Calculated properties

Y2CoNi3Si4 [P-4m2]
functional: r²SCAN
remark: doubtful: it includes the strain energy of another functional's geometry
E_f: -0.9 eV/atom

FeZrF6 [P4/mmm], P4/mmm order with 33% unlike pairs
functional: PET-OMat-S (machine-learned potential)
total energy with respect to the Fm-3m-ordered phase: 221.9 meV atom⁻¹

Ti3HfCN3 [P4/mmm], +1.5% uniaxial strain along [110]
functional: PET-OMat-S (machine-learned potential)
elastic strain energy: 2.755 meV atom⁻¹
uniaxial tensile stress (negative in compression): 5.663 GPa

carbon disulfide (CS2) [P42/mnm]
functional: LDA
elastic modulus C33: 14.21 GPa
elastic modulus C44: 4.55 GPa
Hill-averaged Poisson ratio: 0.363